[GGA-PBEsol] L12 Au3Pd [Pm-3m, No. 221], -1.5% uniaxial strain along [001] (remark: without LO-TO splitting): highest zone-center phonon frequency = 176 cm⁻¹
[MACE-MPA-0 (machine-learned potential)] monoclinic CdO6Sn5 [Pm, No. 6] (remark: doubtful: it includes the strain energy of another functional's geometry): formation energy = -1.31 eV per atom